DFT results

* CaFeO5As (P2_12_12_1): r2SCAN+U computed least direct gap 2.38 eV, computed band gap with spin-orbit coupling 2.36 eV
* SnZrO4 (I4_1/a): HSE06 computed least direct gap 5.04 eV
* TaLaCa2O6 (P2_1): HSE06 computed least direct gap 6.06 eV, computed band gap with spin-orbit coupling 5.89 eV
* ordered Mg0.25Cd0.75Se (Pmn2_1): HSE06 computed least direct gap 2.10 eV, computed band gap with spin-orbit coupling 1.97 eV
* Bi2AgKO4 (C2): HSE06 computed least direct gap 2.13 eV, computed band gap with spin-orbit coupling 2.09 eV
* ThGeO4 (I41/a): HSE06 computed least direct gap 6.12 eV
* Lu3SbO7 (Cmcm): r2SCAN computed least direct gap 3.70 eV
* BeCu2GeS4 (I-4): HSE06 computed least direct gap 2.37 eV, computed band gap with spin-orbit coupling 2.22 eV
* NaSrHfSbO6 (F-43m): HSE06 computed least direct gap 5.46 eV
* Ba2Zn2As2O11Te (P2_1/c): PBE0 computed least direct gap 6.11 eV, density 4.96 g/cm³, energy above competing phases -2 meV/atom
* Ba2SrSc2O6 (I4/mmm): HSE06 computed least direct gap 4.03 eV, computed band gap with spin-orbit coupling 4.03 eV
* cesium hexafluorouranate(V) (CsUF6) (R-3): HSE06 computed least direct gap 4.33 eV, computed band gap with spin-orbit coupling 4.02 eV
* Sc4C3 (I-43d): HSE06 computed least direct gap 1.01 eV
* SrGeSe2 (Pmc2_1): HSE06 computed least direct gap 1.22 eV, computed band gap with spin-orbit coupling 1.10 eV, density 5.04 g/cm³, energy above competing phases 53 meV/atom
* farringtonite magnesium phosphate: HSE06 computed least direct gap 7.21 eV
* Ag2TeBr6 (R-3): HSE06 computed least direct gap 2.93 eV, computed band gap with spin-orbit coupling 2.52 eV